Calculated properties

r2SCAN meta-GGA predicts that a Ga atom (bonded to 4 O; 3.72 Å from the defect) at an O vacancy (charge 0; the missing O was bonded to 2 In and 1 Ga; nearest metals In at 1.5 Å, In at 1.8 Å, Ga at 2.2 Å, In at 3.6 Å and Ga at 3.7 Å) in amorphous indium gallium zinc oxide with an atomic ratio of In:Ga:Zn = 3:2:1 (remark: not checked against measurements; a learned potential made the glass; the structure isn't a minimum in HSE06; with the core hole its sign may differ) has an initial-state Ga 1s binding-energy shift (relative to its element's mean in the defect-free film) of -0.32 eV and an initial-state Ga 1s binding-energy shift (relative to the same atom without the defect) of 0.15 eV.

HSE06 on r2SCAN geometries predicts that a Zn atom (bonded to 4 O; 3.16 Å from the defect) at an O vacancy with one H 2.4 Å away (charge -1; as H on metal; the missing O was bonded to 4 Zn; the metals nearest to the vacant site are Zn at 1.6 Å, Zn at 1.6 Å, Zn at 1.8 Å, Zn at 2.3 Å and Zn at 3.2 Å) in amorphous Ga-Zn-O with Ga:Zn = 1:5 (remark: such values missed their lab check; a learned potential made the glass; the structure isn't a minimum in HSE06; it may ionize in a larger cell; metals trap two of the electrons, and in HSE06 such forms are almost never as stable as charge +1) has a quadrupole coupling C_Q of ⁶⁷Zn of 17.6 MHz.

DD-PBE0 on HSE06 geometries predicts that B on Al's site next to Zr on Al's site in wurtzite AlN (P63mc) (charge 0, spin 1/2, about C1 symmetry, nucleus: Al with 4 N at 1.85 to 1.90 Å, 3.25 Å from the atom with the most spin) has a quadrupole coupling eQVzz/h of ²⁷Al of 2.08 MHz and a net spin on the atom (in its Voronoi cell) of 0.009 electrons.

DFT (PBEsol) gives layered hexagonal (held flat) Al0.67Sc0.33N with C on 2.08% of the anion sites and O on 2.08% of the anion sites (stress-free, one quasi-random Al32Sc16CN46O cell) (remark: not checked against measurements) a lattice constant a of 3.431 Å and a lattice constant c of 4.291 Å.

a mean-field microkinetic model on r2SCAN+rVV10//rev-vdW-DF2 (worse than guessing on published processes) predicts that thermal ALD of HfN on Hf/N-terminated HfN(100) from HfI4, then H2, then NH3 (doses: 10 Pa for 2 s then 100 Pa for 10 s then 100 Pa for 10 s, with 5 s purges) (remark: this model missed its lab check; the model lacks some of a nitride's states, so a lack of growth may be false; no growth of HfN; that may be false, as this functional puts deposition too far uphill) has a net Hf growth per cycle (400 °C) of 0.029 atoms/nm² and a net N growth per cycle (400 °C) of 0.039 atoms/nm².

rev-vdW-DF2 gives a single W adatom on α-cristobalite SiO2(101) with 4.9 Si-H per nm² (unreacted with the surface) (remark: the same calculation in r2SCAN+rVV10 missed its lab check; rests on an intact structure that is metastable against reacting with the surface) a binding energy against the free atom (positive if bound) of 0.40 eV.

rev-vdW-DF2 gives the reaction Mo((CH3)3CN)2Cl2(g) + 2 Al(CH3)3(g) → Mo(s) + 2 Al(CH3)2Cl(g) + 2 CH3C(CH2)CH3(g) + 1/2 HCN(g) + 3/4 H2(g) + 3/4 N2(g) + 3/2 CH4(g) (remark: this method missed its lab check, putting depositions too far uphill) an electronic reaction energy of 0.40 eV, a reaction free energy with each gas at 1 bar (200 °C) of -3.02 eV, a reaction free energy with each gas at 1 bar (300 °C) of -3.65 eV and a reaction free energy with each gas at 1 bar (400 °C) of -4.28 eV.

r2SCAN+rVV10 on rev-vdW-DF2 geometries predicts that an ordered monolayer of the aminosilane C8H21NSi (O-H* + R-SiMe2(NMe2) → O-SiMe2R* + HNMe2, R = butyl) on hydroxylated α-Al2O3(1-102) with 4.1 terminal and 4.1 bridging OH per nm² (2.74 molecules per nm², 2 per cell) (remark: not checked against measurements) has a reaction energy per molecule (from the uncoated surface and the gas, negative if favourable) of -1.16 eV.

HSE06 ΔSCF on r2SCAN+rVV10 geometries predicts that a Cl atom (in Cl3Si; bonded to Si; Cl-Si 2.10 Å) of reacted SiCl4 (split into Cl3Si (on O) and Cl (on In)) on clean (111) facet of bixbyite-structured In2O3 (coverage 0.56 per nm²) (remark: not checked against measurements; other products may be lower) has a core-level Cl 2p3/2 binding-energy shift (relative to Cl bonded to Si in gaseous SiCl4) of -0.89 eV.

DFT-LDA predicts that (Mg, Si)-codoped w-GaN with Mg on 16.7% and Si on 16.7% of cation sites ((0001) film at +2% biaxial strain, one quasi-random Ga32Mg8Si8N48 cell, lowest unconstrained path found for polarization reversal in 48 formula units) (remark: not checked against measurements) has a switching barrier of 93.0 meV per formula unit.

TASK gives an H interstitial defect near the HfO2–GaN(0001) interface (1.2 Å into the GaN from interface 1, the Ga face, (0001), of GaN against HfO2, bonded to 1 N at charge +1, bonded to 1 Ga + 1 Hf at charge -1) (remark: one site in one model; includes a wider rearrangement of the stack; the H stays a proton, with its electrons on the stack's own atoms; its depth differs with its charge; the same calculation in HSE06 missed its lab check) an effective correlation energy U (charge 0) of -2.06 eV.

rev-vdW-DF2 predicts that the band of the rock of CH3 bonded to Si (mixed with the wag of SiH2 bonded to C and Ge; 2 modes per cell) at the reacting site after the step SiH3CH3(g) → SiH2CH3* + H* (at two bonded surface atoms (bare Ge and bare Ge)) on otherwise hydrogen-terminated Si(110) surface (1.3 nm² cell) (remark: the product may have lower forms) has a harmonic wavenumber (intensity-weighted mean) of 845 cm-1.

HSE06 hybrid DFT gives a defect pair of La at the Zr position and H at an interstitial site in monoclinic zirconia (charge +1, spin 1/2, about C1 symmetry, nucleus: Zr with 7 O at 2.01 to 2.37 Å, 2.13 Å from the atom with the most spin) (remark: a lower, rearranged state exists; the isotropic part is numerically unsure by about 3 MHz; the isotropic part lacks core polarization) an isotropic ⁹¹Zr hyperfine coupling a of 16.1 MHz.

transition-state theory on rev-vdW-DF2 gives a single P adatom on monolayer h-BN (remark: the same calculation in r2SCAN+rVV10 missed its lab check on barriers; the search for paths was incomplete; functionals disagree on its spin; the prefactor is assumed, and may be tenfold off; only a scale, as the barrier is under 3 kT) a rate per path of hopping in the easiest direction (25 °C) of 5.7e+12 s⁻¹, a rate per path of hopping in the easiest direction (100 °C) of 7.3e+12 s⁻¹, a rate per path of hopping in the easiest direction (250 °C) of 1e+13 s⁻¹ and a rate per path of hopping in the easiest direction (400 °C) of 1.4e+13 s⁻¹.

r2SCAN meta-GGA predicts that an O atom (bonded to 4 In; 3.03 Å from the defect) at an O vacancy (charge +2; the missing O was bonded to 3 In; nearest metals In at 1.8 Å, In at 2.4 Å, In at 2.5 Å, In at 3.2 Å and In at 3.3 Å) in amorphous indium gallium zinc oxide with an atomic ratio of In:Ga:Zn = 10:1:1 (remark: such values missed their lab check; a learned potential made the glass) has a quadrupole coupling C_Q of ¹⁷O of 1.64 MHz and a field-gradient asymmetry η of 0.14.

HSE06 hybrid DFT gives Cl at the P position in zinc blende indium phosphide (F-43m) (neutral, Cl relaxed off the site, like an interstitial beside a vacancy) (remark: rough, as an atom is too loosely held to be harmonic) a stretching force constant between Cl and In (the 2 nearest In among the neighbors of Cl and of its starting site) of 2.7 eV/Å² and a stretching force constant between Cl and In (the 3rd to 4th nearest In among the neighbors of Cl and of its starting site) of 0.7 eV/Å².